Computed values

| crystal | case | functional | remark | initial-state O 1s binding-energy shift (relative to its element's mean in the defect-free film) [eV] | initial-state O 1s binding-energy shift (relative to the same atom without the defect) [eV] |
|---|---|---|---|---|---|
| InGaZnO4 in a low-density amorphous state at 5.53 g/cm³ | O atom (bonded to 1 In, 1 Ga and 1 Zn; to 1 In, 1 Ga and 2 Zn without the defect; 2.24 Å from the defect) at interstitial H (charge +1; as a hydroxyl; nearest metals Zn at 2.4 Å, In at 2.6 Å, In at 2.7 Å, Ga at 2.9 Å and In at 3.4 Å) | r²SCAN | not checked against measurements; a learned potential made the glass; includes a lasting rearrangement of the glass; without the cell's charged background, about 0.2 eV higher per unit of positive charge; with the core hole its sign may differ | -0.29 | -0.22 |